Calculated properties

r2SCAN run on tetragonal AlAs2GaN4 in I-4 finished: density = 4.797 g cm⁻³, average nearest-neighbor distance = 1.971 Å, cell length a = 4.772 Å, cell parameter along the c axis = 9.201 Å, ⟨dNN⟩ (As site, 4-fold coordination) = 2.173 Å
r2SCAN+D3(BJ) run on rhombohedral Sc6SnTe10 in R-3m finished: density = 5.393 g cm⁻³, average nearest-neighbor distance = 2.901 Å, cell length a = 4.157 Å, cell parameter along the c axis = 102.7 Å, ⟨dNN⟩ (Sc site, 6-fold coordination) = 2.943 Å
r2SCAN run on tetragonal Sn4Ta2Sc in I4/mmm finished: density = 9.630 g cm⁻³, average nearest-neighbor distance = 2.957 Å, cell length a = 7.228 Å, cell parameter along the c axis = 5.821 Å, ⟨dNN⟩ (Sn site, 9-fold coordination) = 2.995 Å
r2SCAN run on tetragonal AlIrCoTi in P4222 finished: density = 10.02 g cm⁻³, average nearest-neighbor distance = 2.579 Å, cell length a = 5.999 Å, cell parameter along the c axis = 6.008 Å, ⟨dNN⟩ (Ir site, 14-fold coordination) = 2.771 Å
r2SCAN run on Ag2CdSnS2Se2 in P1 finished: density = 5.231 g cm⁻³, average nearest-neighbor distance = 2.472 Å, cell length a = 7.026 Å, b = 7.064 Å, cell parameter along the c axis = 8.914 Å
r2SCAN run on rhombohedral Al6BSb7 in R3m finished: density = 4.338 g cm⁻³, average nearest-neighbor distance = 2.592 Å, cell length a = 4.288 Å, cell parameter along the c axis = 73.90 Å, mean radius of the first coordination shell around the antimony site = 2.630 Å
r2SCAN run on monoclinic Sc8Si2N2Se3S in C2/m finished: density = 4.143 g cm⁻³, average nearest-neighbor distance = 2.501 Å, cell length a = 12.75 Å, b = 7.262 Å, cell parameter along the c axis = 7.500 Å, angle between the a and c axes of the conventional cell = 124.6 degrees
HSE06 run on rhombohedral Sn2RbAgO3 in R-3m finished: density = 5.502 g cm⁻³, average nearest-neighbor distance = 2.300 Å, cell length a = 6.025 Å, cell parameter along the c axis = 13.79 Å, ⟨dNN⟩ (Ag site, 6-fold coordination) = 2.882 Å
r2SCAN run on hexagonal SnO2 in P63/mmc finished: density = 2.897 g cm⁻³, average nearest-neighbor distance = 1.914 Å, cell length a = 6.253 Å, cell parameter along the c axis = 10.20 Å, ⟨dNN⟩ (Sn site, 4-fold coordination) = 1.914 Å [expt.: SnO2 (P42/mnm): density 7 g/cm³ (288 to 298 K)]
PBEsol run on LiSr2CuO4 in P4/mmm finished: density = 4.999 g cm⁻³, average nearest-neighbor distance = 2.061 Å, cell length a = 5.503 Å, cell parameter along the c axis = 3.396 Å, ⟨dNN⟩ (Cu site, 4-fold coordination) = 1.858 Å
PBEsol run on Sc4Au4Te7Se in R3m finished: density = 7.676 g cm⁻³, average nearest-neighbor distance = 2.720 Å, cell length a = 8.293 Å, cell parameter along the c axis = 21.14 Å, ⟨dNN⟩ (Au site, 6-fold coordination) = 2.982 Å
r2SCAN run on tetragonal Fe7Ge in I4/mmm finished: density = 8.103 g cm⁻³, average nearest-neighbor distance = 2.471 Å, cell length a = 4.076 Å, cell parameter along the c axis = 11.43 Å, ⟨dNN⟩ (Ge site, 14-fold coordination) = 2.664 Å
HSE06 run on KInF3 in R3 finished: density = 3.513 g cm⁻³, average nearest-neighbor distance = 2.248 Å, cell length a = 6.385 Å, mean radius of the first coordination shell around the fluorine site = 2.093 Å
r2SCAN run on triclinic Al5Ga3N8 in P1, P1 order with 50% unlike pairs finished: density = 4.394 g cm⁻³, average nearest-neighbor distance = 1.895 Å, cell length a = 5.065 Å, b = 5.428 Å, cell parameter along the c axis = 6.270 Å
PBEsol run on monoclinic FeRh2Se6 in C2/m finished: density = 7.586 g cm⁻³, average nearest-neighbor distance = 2.400 Å, cell length a = 18.23 Å, b = 3.654 Å, cell parameter along the c axis = 4.834 Å, angle between the a and c axes of the conventional cell = 91.20 degrees
PBEsol run on trigonal Ge2SnS3 in P-3m1 finished: density = 4.863 g cm⁻³, average nearest-neighbor distance = 2.713 Å, cell length a = 3.859 Å, cell parameter along the c axis = 9.536 Å, ⟨dNN⟩ (Ge site, 6-fold coordination) = 2.687 Å
PBEsol run on tetragonal AgScSe2 in P-421m finished: density = 6.155 g cm⁻³, average nearest-neighbor distance = 2.633 Å, cell length a = 6.403 Å, cell parameter along the c axis = 4.090 Å, ⟨dNN⟩ (Sc site, 6-fold coordination) = 2.742 Å [expt.: AgScSe2 (orthorhombic, AgErSe2 type, P212121): density 5.33 g/cm³ (X-ray density)]
r2SCAN+rVV10 run on monoclinic Pt2MoTe6 in C2/m finished: density = 8.778 g cm⁻³, average nearest-neighbor distance = 2.713 Å, cell length a = 20.95 Å, b = 4.027 Å, cell parameter along the c axis = 5.612 Å, angle between the a and c axes of the conventional cell = 90.21 degrees
r2SCAN run on In3AuAl2Sb6 in Pmm2 finished: density = 5.706 g cm⁻³, average nearest-neighbor distance = 2.716 Å, cell length a = 4.515 Å, b = 13.57 Å, cell parameter along the c axis = 6.300 Å, ⟨dNN⟩ (Au site, 4-fold coordination) = 2.674 Å
r2SCAN run on orthorhombic Sn2CuMg in Cmcm finished: density = 6.348 g cm⁻³, average nearest-neighbor distance = 2.794 Å, cell length a = 4.082 Å, b = 10.35 Å, cell parameter along the c axis = 8.053 Å, ⟨dNN⟩ (Cu site, 9-fold coordination) = 2.839 Å
r2SCAN run on trigonal CrTa5 in P-3m1 finished: density = 15.56 g cm⁻³, average nearest-neighbor distance = 2.777 Å, cell length a = 4.572 Å, cell parameter along the c axis = 5.642 Å, ⟨dNN⟩ (Cr site, 8-fold coordination) = 2.785 Å
r2SCAN run on CrPt4 in I4/m (remark: not the ground state) finished: density = 18.35 g cm⁻³, average nearest-neighbor distance = 2.760 Å, cell length a = 6.187 Å, cell parameter along the c axis = 3.935 Å, ⟨dNN⟩ (Pt site, 12-fold coordination) = 2.773 Å
PBEsol run on orthorhombic PdPt6Fe5 in Cmmm, spins alternating (100) planes finished: density = 15.78 g cm⁻³, average nearest-neighbor distance = 2.621 Å
HSE06 run on Cs2SiH6 in Fm-3m, -1% uniaxial strain along [001] finished: density = 3.216 g cm⁻³, average nearest-neighbor distance = 1.928 Å, d_min(Si–first shell) = 1.606 Å, first-shell Si bond distance (max.) = 1.607 Å, average strain perpendicular to the loading direction = 0.288 %
r2SCAN run on Al8NAs4Sb3 in R3m finished: density = 3.930 g cm⁻³, average nearest-neighbor distance = 2.406 Å, cell length a = 4.054 Å, cell parameter along the c axis = 79.69 Å, mean radius of the first coordination shell around the aluminum site = 2.485 Å
r2SCAN run on cubic TiPbSe3 in Pm-3m finished: density = 6.553 g cm⁻³, average nearest-neighbor distance = 2.705 Å, cell length a = 4.996 Å, ⟨dNN⟩ (Se site, 2-fold coordination) = 2.498 Å
HSE06 run on rhombohedral Ga4B3N7 in R3 finished: density = 5.588 g cm⁻³, average nearest-neighbor distance = 1.673 Å, cell length a = 7.700 Å, cell parameter along the c axis = 7.107 Å, mean radius of the first coordination shell around the nitrogen site = 1.654 Å
PBEsol run on rhombohedral LaLiSe2 in R-3m finished: density = 5.065 g cm⁻³, average nearest-neighbor distance = 2.904 Å, cell length a = 4.256 Å, cell parameter along the c axis = 19.05 Å, ⟨dNN⟩ (Se site, 6-fold coordination) = 2.926 Å
r2SCAN run on orthorhombic HgZn2Co3Zr3 in Ama2, Pm order with 67% unlike pairs finished: density = 8.931 g cm⁻³, average nearest-neighbor distance = 2.577 Å, cell length a = 6.682 Å, b = 12.04 Å, cell parameter along the c axis = 7.225 Å
PBEsol run on tetragonal Os4CuV5 in P4/mmm finished: density = 13.64 g cm⁻³, average nearest-neighbor distance = 2.563 Å, cell length a = 2.997 Å, cell parameter along the c axis = 14.63 Å, ⟨dNN⟩ (Os site, 13-fold coordination) = 2.737 Å
PBEsol run on orthorhombic Cd3BeSeTe3 in Amm2 finished: density = 5.700 g cm⁻³, average nearest-neighbor distance = 2.545 Å, cell length a = 4.340 Å, b = 8.731 Å, cell parameter along the c axis = 12.42 Å, ⟨dNN⟩ (Cd site, 4-fold coordination) = 2.740 Å
r2SCAN run on hexagonal AlGaZn4O7 in P63/mmc finished: density = 5.500 g cm⁻³, average nearest-neighbor distance = 1.937 Å, cell length a = 3.157 Å, cell parameter along the c axis = 32.89 Å, ⟨dNN⟩ (Ga site, 6-fold coordination) = 2.060 Å